formula	space group	case	functional	remark	result
gaseous SiMe2(vinyl)	-	name: dimethyl(vinyl)silicon	B2GP-PLYP-D3(BJ)//ωB97X-D3(BJ)	not checked against measurements	vertical ionisation energy (VIE) 6.99 eV; adiabatic ionization potential 6.06 eV; vertical electron affinity (VEA) 0.43 eV; EA_ad 0.94 eV; VDE of the anion 1.45 eV
SiO2 (amorphous)	-	reaction Si-O + H2O → Si-OH + H-O of one molecule with one Si-O bond, a single 1.65 Å bond, picked for its low product energy, between the attacked Si (bound to 4 O) and the leaving O (bound to 2 Si, bond angle 157°)	transition-state theory on r2SCAN+rVV10	not checked against measurements; a learned potential made the glass; no tunnelling or back reaction	common logarithm of the preexponential factor A in s⁻¹ (T = 900 °C, zero-point contribution included) 13.4
C interstitial at the asymmetric Σ27 (1 -4 1)/(-11 -4 5) grain boundary in fcc Rh (35.4° misorientation)	-	MLFF-screened site, rank 92 out of 129 counting from the most stable, areal solute concentration 1.09 atoms/nm²	r2SCAN + Landauer transport	this method missed its lab check on pure metals' clean boundaries	solute contribution to the specific grain boundary resistance 0.029 fΩ m²; AR 0.474 fΩ m²; average probability that an electron coming from the (1 -4 1) grain is reflected 52.9 %; average probability that an electron coming from the (-11 -4 5) grain is reflected 52.6 %; G/A (Landauer) 1.112 ×10¹⁵ S/m²
electron-impact ion-pair formation from gas-phase GaHBr2 giving GaBr2⁺ and H⁻	-	-	PBE0-D3(BJ)//ωB97X-D3(BJ)	not checked against measurements	thermodynamic threshold energy at 0 K 10.30 eV
elementary step SiCl2N(C(CH3)(NCH3))(CH3)* → SiCl2* + Me-amd* over Si-terminated RhSi(011) (structure type MnP, b < a < c setting)	-	Me-amd: N,N'-dimethylacetamidinate	harmonic transition-state theory on r2SCAN+rVV10//rev-vdW-DF2	the same calculation in rev-vdW-DF2 missed its lab check on barriers	log10 of the forward rate constant in s⁻¹ at 200 °C 5.6; log10 of the forward rate constant in s⁻¹ at 300 °C 6.8; log10 of the forward rate constant in s⁻¹ at 400 °C 7.7; log10 of the site-normalized backward rate constant in s⁻¹ at unit coverages, 300 °C 5.9
monoclinic Ga2O3	-	Ga vacancy, charge +1, spin 1, on the Ga site with 4 O at a mean 1.84 Å, about C1 symmetry, nucleus: Ga with 6 O at 1.91 to 2.08 Å, 1.99 Å from the atom with the most spin	r2SCAN on HSE06 geometries	a lower, rearranged state exists; the state is in doubt	C_Q(⁶⁹Ga) 11.0 MHz; atomic spin population (Voronoi partitioning) -0.007 electrons
anatase TiO2 with 1 Ga for Ti and 1 interstitial H in 16 formula units	-	lowest arrangement found, stress-free, space group P1	DD-PBE0 on r2SCAN+rVV10 geometries	not checked against measurements	calculated band gap 3.6 eV
the Ir adatom on Si-terminated MnP-type IrSi(011)	-	ideal cut, lowest-energy termination	RPBE	the same calculation in r2SCAN missed its lab check on pure metals' adatoms; the perfect crystal would probably distort at 0 K; a lower path may exist; the crystal distorts easily, so it may depend on the cell	migration barrier parallel to [100] 1.60 eV
interfacial Si dangling bond (O₂Si back-bonds) at the Si(001)/SiO2 interface, structural model 2	-	0.9 Å into the amorphous SiO2 from interface 1, total charge 0, reaction: Si-H → bare Si + H on a nearby anion	r2SCAN + transition-state theory with a kT/h prefactor	one path at one site in one model; a route with other bond changes is lower; the same calculation in HSE06 missed its lab check	decadic logarithm of the forward rate constant in 1/s, corrected for zero-point energy, at 125 °C -30.8; decadic logarithm of the forward rate constant in 1/s, corrected for zero-point energy, at 400 °C -12.7; base-10 logarithm of the reverse rate constant (s⁻¹) including zero-point energy at 125 °C 3.1; base-10 logarithm of the reverse rate constant (s⁻¹) including zero-point energy at 400 °C 7.3
gaseous MnO(OH)	-	name: hydroxooxomanganese	r2SCAN-D4//ωB97X-D3(BJ)	not checked against measurements	vertical ionisation energy (VIE) 9.48 eV; adiabatic ionization potential 8.92 eV; vertical electron affinity (VEA) 1.77 eV; EA_ad 1.94 eV; VDE of the anion 2.08 eV
AgNbO3	#14	-	LDA	the same calculation in r2SCAN+rVV10 missed its lab check	static relative permittivity (at 0 K) 68
gas-phase dissociative electron attachment e⁻ + BCl(NMe2)2 → BCl(NMe2) + NMe2⁻	-	-	B2GP-PLYP-D3(BJ)//ωB97X-D3(BJ)	not checked against measurements	thermodynamic threshold energy at 0 K 4.24 eV